Simulation summary

As measured, MoN (phase not stated) has a work function of 5.33 eV (capacitor top electrode material). DFT-LDA predicts that WC-type MoN(11-20) (8.5 Å film) has a WF of 4.6 eV.

DFT (PBE) predicts that a sheet of ZrSnS2Te2 has a WF of 5.4 eV.

DFT (PBEsol) gives the (100) surface of Co2NiSi6 [I4/mmm] (5.6 Å film) a WF of 5.0 eV.

DFT (PBEsol) predicts that SrAuSi3(100) [I4mm] (4.4 Å film) has a WF of 4.1 eV.

DFT (PBEsol) gives ordered W0.5Mo0.5N(11-20) [P3m1] (4.4 Å film) a WF of 3.7 eV.

r2SCAN meta-GGA predicts that the (11-20) surface of NiFe [R-3m] (7.6 Å film) has a WF of 4.2 eV.

WC gives the (110) surface of RuNiAl2 [P4/mmm] (10.5 Å film) a WF of 4.9 eV.

r2SCAN meta-GGA predicts that the (11-20) surface of TiP-type HfAs [P63/mmc] (7.5 Å film) has a WF of 4.1 eV.

r²SCAN+rVV10 gives FePdSi4(11-20) [R-3m] (5.6 Å film) a WF of 4.9 eV.

DFT-LDA predicts that AuCuSn2(11-20) [P312] (11.0 Å film) has a WF of 4.6 eV.

As measured, Yb (Fm-3m) has a work function of 2.6 eV. RPBE gives fcc Yb(001) (10.7 Å film) a WF of 2.1 eV.

DFT (PBEsol) predicts that a (001)-oriented slab of In (about 7 Å thick, with Sn for the outermost In) (remark: doubtful) has a WF of 3.9 eV.

DFT (PBEsol) predicts that FeNiB(110) [Fmmm] (7.1 Å film) has a WF of 4.6 eV.

DFT (PBE) predicts that MnFeNi(11-20) [P3m1] (4.9 Å film) (remark: doubtful) has a WF of 4.5 eV.

r²SCAN+D3(BJ) predicts that an isolated sheet of CdHgPCl [R3m] (2 layers) (remark: doubtful: the k-mesh, or the interpolation on it, may be too coarse) has a WF of 4.1 eV.

r2SCAN meta-GGA gives CoNiCu(010) [Imm2] (7.2 Å film) a WF of 4.5 eV.

r2SCAN meta-GGA predicts that the (11-20) surface of TiNbInC [P-6m2] (4.7 Å film) has a WF of 3.8 eV.

vdW-DF-cx gives the (001) surface of Ca2InN [Cmcm] (12.5 Å film) a WF of 3.3 eV.

DFT (PBE) predicts that a (100)-oriented slab of TiNiSi2 (about 8 Å thick (on the ordered crystal's own axes), with Nb for the outermost Ti) has a WF of 4.4 eV.

rev-vdW-DF2 predicts that the neutral point defect Vac_{H} in a sheet of GeH (36-atom cell) (remark: doubtful) has a WF of 4.8 eV.

r²SCAN+rVV10 gives Ti4AgCu(110) [P4/mmm] (4.1 Å film) a WF of 4.0 eV.

optB88-vdW gives ordered W0.5Mo0.5Si2(110) [P4/mmm] (6.8 Å film) a WF of 4.4 eV.

PBE+D3(BJ) gives an isolated sheet of SrZrTe6 [Amm2] (2 layers) (remark: doubtful) a WF of 4.3 eV.

DFT (PBEsol) predicts that TaP2(100) [C2/m] (3.9 Å film) has a WF of 4.2 eV.

PBE+D3(BJ) predicts that an isolated sheet of MoSSe [P6_3mc] (4 layers) (remark: doubtful) has a WF of 3.6 eV.

DFT (PBEsol) predicts that CoCuO4(100) [Cmmm] (9.1 Å film) has a WF of 7.5 eV.

PBE+D3(BJ) predicts that an isolated sheet of SbAsP2 [P1] (3 layers) (remark: doubtful) has a WF of 3.7 eV.

DFT (PBEsol) gives IrCoNiSi6(11-20) [P3m1] (5.8 Å film) a WF of 4.9 eV.

PW91 predicts that AuFeTe2(10-10) [P-3m1] (14.3 Å film) (remark: doubtful) has a WF of 4.6 eV.

In experiments on Rh (Fm-3m), the work function is 4.98 eV (thermionic). DFT (PBE) predicts that hcp Rh(0001) (17.5 Å film) has a WF of 5.2 eV.

DFT (PBEsol) gives the (11-20) surface of Cd3SSe2 [P-3m1] (5.9 Å film) a WF of 5.0 eV.

r2SCAN meta-GGA gives W2MoSi6(001) [C222] (6.6 Å film) a WF of 4.2 eV.